{"compound": "diamond-cubic Ge", "space_group": "Fd-3m, #227", "system": "substitutional Ga dopant paired with a F interstitial, at the measured lattice, charge 0, atom: Ga with 1 F at 1.93 Å and 3 Ge at 2.39 to 2.40 Å, part of the defect", "method": "DFT (r2SCAN)", "ground-state Bader charge of Ga [e]": 0.63}
{"compound": "bare β-Ga2O3 (010) surface", "system": "surface Ga atom (bonded to 3 O, and to N of the adsorbate; 0.2 Å below the adsorbate-free surface's top heavy atom; one of 3 alike) beside intact adsorbed HfCp(NMe2)3, surface coverage 0.73 nm⁻²", "method": "r²SCAN on r²SCAN+rVV10 geometries", "remark": "the surface is metastable, as it has a lower form; partly dissociated, with a bond stretched by over 18%; a bond of the surface opens", "ground-state Bader charge of Ga [e]": 1.82, "atoms-in-molecules (AIM) charge on Ga with the core vacancy present and its charge counted [e]": 2.15, "spread of the Ga 2p3/2 initial-state shifts across like atoms (highest minus lowest) [eV]": 0.46}
{"compound": "zinc-blende GaP", "space_group": "F-43m", "system": "interstitial Ga, charge +3", "method": "DFT (r2SCAN)", "Ga Bader charge (one atom, 0.0 Å from the defect center) [e]": 0.83, "P Bader charge averaged over 4 atoms located 2.4 Å from the center of the defect [e]": -0.89, "Ga Bader charge averaged over 6 atoms located 2.9 Å from the center of the defect [e]": 0.79, "P Bader charge averaged over 5 atoms located 4.6 Å from the center of the defect [e]": -0.77}
{"compound": "Mo3Al", "space_group": "Pm-3n", "system": "Ga on Mo's site", "method": "DFT (r2SCAN)", "Bader charge on Ga [e]": -0.33, "μ(Ga) [Bohr magnetons]": 0, "relaxation volume ΔV_rel [Å³]": 1.1, "d_min(Ga-Mo) [Å]": 2.53, "d_min(Ga-Al) [Å]": 2.75}
{"compound": "RhSi", "space_group": "Pnma, #62", "system": "interstitial Ga (Ga_{i}) diffusion, lattice parameters b < a < c", "method": "DFT (r2SCAN)", "q_Bader(Ga) at the transition state [e]": 0.35, "local magnetic moment on Ga in the transition state [Bohr magnetons]": 0, "transition-state relaxation volume [Å³]": 19.0, "minimum Ga-Si distance at the transition state [Å]": 2.35, "minimum Ga-Rh distance at the transition state [Å]": 2.38}
{"compound": "clean GaAs(110)", "system": "surface Ga atom (bonded to 2 As, and to 2 F of the adsorbate; 0.5 Å below the adsorbate-free surface's top heavy atom) beside reacted ClF3 (split into Cl (on As), F (on As) and 2 × F (on Ga)), surface coverage 0.74 nm⁻²", "method": "r²SCAN on r²SCAN+rVV10 geometries", "remark": "other products may be lower", "ground-state Bader charge of Ga [e]": 1.25, "atoms-in-molecules (AIM) charge on Ga with the core vacancy present and its charge counted [e]": 1.32}
{"compound": "single Ga atom on freestanding InSe monolayer with one Se vacancy in the top Se layer", "system": "adsorbed from below", "method": "r²SCAN+rVV10", "Bader charge on the Ga atom [e]": 0.59, "Hirshfeld spin population of Ga, N↑ − N↓ [Bohr magnetons]": 0.01, "N↑ − N↓ [Bohr magnetons]": 1, "d_min(Ga–Se) [Å]": 2.80}
{"compound": "wurtzite GaN", "space_group": "P6_3mc, #186", "system": "substitutional Ca on the Ga site paired with substitutional P on the N site, charge state +1", "method": "DFT (r2SCAN)", "Ga Bader charge (one atom, 2.4 Å from the defect center) [e]": 1.38, "Ga Bader charge averaged over 2 atoms located 2.5 Å from the center of the defect [e]": 1.44, "N Bader charge (one atom, 2.9 Å from the defect center) [e]": -1.66, "N Bader charge averaged over 2 atoms located 3.0 Å from the center of the defect [e]": -1.67, "Bader charge of one N atom 3.1 Å from the defect center (lower value of the 2 types at that distance) [e]": -1.67, "N QTAIM charge (single atom, 3.1 Å from the defect centre, higher-valued of 2 site types there) [e]": -1.61}
{"compound": "an extra Ga atom in amorphous Ta50Si20N30", "system": "relaxed from the largest voids, mean over sites", "method": "DFT (r2SCAN)", "remark": "a learned potential made the glass", "QTAIM charge of Ga at the saddle point of the hop with the smallest migration barrier [e]": -0.29, "V_Bader(Ga) at the lowest-barrier saddle point [Å³]": 16.3, "local magnetic moment of Ga at the transition state of the lowest-barrier jump [Bohr magnetons]": 0, "NN distance of Ga (saddle point, lowest-barrier hop) [Å]": 2.32}
{"compound": "one Ga atom on a free-standing octahedral (1T) ZrS2 monolayer missing one S atom from the upper face and a nearest S atom from the lower face", "system": "at the relaxed adatom position", "method": "r²SCAN+rVV10", "Bader charge on the Ga atom [e]": 0.21, "d_min(Ga–S) [Å]": 2.64, "d_min(Ga–Zr) [Å]": 3.27}
{"compound": "clean In0.5Ga0.5As(110)", "system": "surface Ga atom (bonded to 3 As, and to F of the adsorbate; 0.5 Å below the adsorbate-free surface's top heavy atom) beside reacted SF6 (split into F3S (with no bond to the surface), F (on In), F (on As) and F (on Ga)), surface coverage 0.69 nm⁻²", "method": "r²SCAN on r²SCAN+rVV10 geometries", "remark": "the alloy is an ordered stand-in; other products may be lower", "ground-state Bader charge of Ga [e]": 0.98, "atoms-in-molecules (AIM) charge on Ga with the core vacancy present and its charge counted [e]": 0.97}
{"compound": "Nb4N3", "space_group": "I4/mmm, #139", "system": "interstitial Ga (Ga_{i}) diffusion", "method": "DFT (r2SCAN)", "q_Bader(Ga) at the transition state [e]": -0.67, "local magnetic moment on Ga in the transition state [Bohr magnetons]": 0, "transition-state relaxation volume [Å³]": 18.2, "minimum Ga-Nb distance at the transition state [Å]": 2.24, "minimum Ga-N distance at the transition state [Å]": 2.76}
{"compound": "added gallium atom in amorphous SiO2 with OH/Si = 1/6", "system": "total cell charge +1, mean over cells of the lowest-energy site", "method": "DFT (r2SCAN)", "remark": "the glass is a bond-switching model", "Bader charge on the Ga atom [e]": 1.16, "N↑ − N↓ [Bohr magnetons]": 0.0}
{"compound": "amorphous La2O3 with one added Ga atom", "system": "q = +3, mean over supercells", "method": "DFT (r2SCAN)", "remark": "a learned potential made the glass", "Bader net charge q_B of Ga at the initial site of the migration path [e]": 1.85, "N↑ − N↓ in the initial state of migration [Bohr magnetons]": 0.0, "distance from Ga to its nearest atom at the start of migration [Å]": 1.83, "distortion energy of the amorphous matrix in the initial state of migration [eV]": 4.83}
{"compound": "NiSi", "space_group": "Pnma, #62", "system": "one extra Ga atom, on a Ni site, having kicked out the Ni atom", "method": "DFT (r2SCAN)", "Bader charge on Ga [e]": 0.39, "μ(Ga) [Bohr magnetons]": 0, "relaxation volume ΔV_rel [Å³]": 20.7, "d_min(Ga-Ni) [Å]": 2.38, "d_min(Ga-Si) [Å]": 2.44}
{"compound": "amorphous InGaZnO4 surface with OH at an areal density of 6.9 nm⁻²", "system": "surface Ga atom (bonded to 4 O; 4.7 Å below the adsorbate-free surface's top heavy atom) beside the adsorbed product of the step O-H* + O-AlCl2* → (O)2AlCl* + HCl (earlier: AlCl3 monomer binds at O-H and loses Cl as HCl), surface coverage 0.86 nm⁻²", "method": "r²SCAN on r²SCAN+rVV10 geometries", "remark": "one small patch, and a learned potential made the glass; the surface is metastable, as it has a lower form; the product may have lower forms", "ground-state Bader charge of Ga [e]": 1.90, "atoms-in-molecules (AIM) charge on Ga with the core vacancy present and its charge counted [e]": 2.28}
{"compound": "clean monoclinic ZrO2(-111) surface", "system": "Ga atom (bonded to 3 C, and to O of the surface) of intact adsorbed GaMe3, surface coverage 0.75 nm⁻²", "method": "r²SCAN on r²SCAN+rVV10 geometries", "ground-state Bader charge of Ga [e]": 1.34, "atoms-in-molecules (AIM) charge on Ga with the core vacancy present and its charge counted [e]": 1.63, "increase in the adsorbate's Bader electron population with the core hole (an overestimate of the charge transfer)": 0.19}